Computed values

ZnGaInO4(11-20) surface [No. 160], film thickness 6.6 Å / DFT-PBEsol / surface energy 1.09 J/m2
wurtzite AlN(10-10) surface, film thickness 5.4 Å / PBEsol+D3(BJ) (remark: doubtful: it includes the strain energy of another functional's geometry) / surface energy 2.62 J/m2
rutile WO2(100) surface [No. 136], film thickness 12.5 Å / DFT-r2SCAN / surface energy 1.78 J/m2
ZnMn(110) surface [No. 221], film thickness 4.2 Å / DFT (LDA) (remark: not the ground state) / surface energy 2.51 J/m2
IrO2(100) surface [No. 136], film thickness 11.2 Å / SevenNet-0 (machine-learned potential) / surface energy 1.14 J/m2
AlZnV2(110) surface [No. 123], film thickness 3.7 Å / CHGNet 0.3.0 (machine-learned potential) / surface energy 1.42 J/m2
CuPt-ordered In0.5Ga0.5Sb(11-20) surface [No. 160], film thickness 8.9 Å / DFT-PBEsol / surface energy 0.45 J/m2
FeSi-type RuSi [P213], (001) surface, 7.1 Å film / DFT-PBEsol (remark: doubtful: it includes the strain energy of another functional's geometry) / surface energy 2.46 J/m2
VScGe2Si2(010) surface [No. 38], film thickness 7.3 Å / DFT-PBE (remark: doubtful: it includes the strain energy of another functional's geometry) / surface energy 1.40 J/m2
wurtzite MgTe(11-20) surface [No. 186], film thickness 6.8 Å / MACE-MPA-0 (machine-learned potential) / surface energy 0.30 J/m2
ordered Hg0.5Zn0.5S(11-20) surface [No. 156], film thickness 7.9 Å / PET-MAD-S 1.6 (machine-learned potential) / surface energy 0.26 J/m2
Ba2Ge(010) surface [No. 62], film thickness 10.9 Å / PET-MAD-S 1.6 (machine-learned potential) / surface energy 0.48 J/m2
AlCuNi(010) surface [No. 8], film thickness 5.5 Å / DFT-r2SCAN (remark: doubtful: it includes the strain energy of another functional's geometry) / surface energy 1.80 J/m2
GaIn2PAs2(11-20) surface [No. 156], film thickness 4.2 Å / DFT-PBEsol (remark: doubtful: it includes the strain energy of another functional's geometry) / surface energy 0.49 J/m2
Sc2O3 [P-3m1], (0001) surface, 11.1 Å film / DFT (LDA) (remark: doubtful: it includes the strain energy of another functional's geometry) / surface energy 0.94 J/m2
MoSi3C4(11-20) surface [No. 156], film thickness 6.2 Å / DFT-PBE / surface energy 2.20 J/m2
ZrO2 [C2/m], (100) surface, 19.0 Å film / rigid-ion Morse (force field) / surface energy 1.48 J/m2; vs measured: ZrO2 (amorphous): mean surface energy 0.5 J/m² (surface in air, drop solution calorimetry)
B19 IrMo(100) surface, film thickness 11.1 Å / r2SCAN+rVV10 (remark: doubtful: it includes the strain energy of another functional's geometry) / surface energy 3.06 J/m2
AlNiCo2(100) surface [No. 139], film thickness 3.6 Å / PET-OMat-S (machine-learned potential) / surface energy 2.16 J/m2
Sc3Al2N5 [C2/m], (100) surface, 17.6 Å film / DFT-r2SCAN / surface energy 3.12 J/m2
ordered GaP0.8As0.2(010) surface [No. 8], film thickness 3.9 Å / WC (remark: doubtful: it includes the strain energy of another functional's geometry) / surface energy 0.65 J/m2
ordered Hf0.5Ti0.5O2(010) surface [No. 18], film thickness 5.1 Å / DFT-PBEsol / surface energy 1.18 J/m2
rock salt CsI(110) surface, film thickness 8.1 Å / SCAN (remark: doubtful: it includes the strain energy of another functional's geometry) / surface energy 0.17 J/m2
Al3GaIn2P3As3(010) surface [No. 8], film thickness 6.1 Å / DFT-PBEsol / surface energy 0.82 J/m2